r2SCAN+rVV10 run on Cs2PuBr4F2 (C2/m) finished: sizes of spin moments (with spin-orbit coupling, Pu) = 3.32 μB, net spin moment (with spin-orbit coupling) = 3.87 μB per formula unit
r2SCAN run on LiAg2Al (Fm-3m) finished: colour CIELAB (L*) = 90, colour CIELAB (a*) = 1, colour CIELAB (b*) = 41, colour CIELAB (C*) = 41